Calculated properties

When N4 Nb1 Ta2 Ti1 in R3m (at 6 GPa) is calculated with DFT (PBE), the mean density of states in a window of roughly ±0.2 eV centred on E_F is 0.431 states/eV per atom.